[r²SCAN] Tl3NSeS2 (Cm) (remark: doubtful: it includes the strain energy of another functional's geometry): alloy formation enthalpy from the R3m parent compounds Tl3NSe3 and Tl3NS3 = -3.263 meV per atom